Simulation summary

Sb substituting for S in InHS (P-1) (1 in 8) was studied in optB88-vdW, where its net spin moment of the cell equals 0.999 μB and its largest spin moment on one atom equals 0.159 μB. A Cl-on-Se substitution (Cl_Se) (site 4 of 4) in Ta2CrSe4Te2 (P3m1, trigonal) (6.25% Cl-doped) was studied in DFT-HSE06 (remark: doubtful: the cells may be in different spin or electronic states, so their differences needn't come from the stated change), where its net spin moment of the cell equals 6.721 μB. A Mo-on-Si substitution (Mo_Si) in cubic CaSiO3 perovskite (1-in-8 replacement) was studied in SCAN+rVV10, where its net spin moment of the cell equals 2 μB. A neutral Al monovacancy (V_Al) (site 2 of 4) in GaAl2N2P (P1, triclinic) (24-atom supercell) was studied in r2SCAN+rVV10 (remark: doubtful), where its net spin moment of the cell equals 0.500 μB and its largest spin moment on one atom equals 0.229 μB.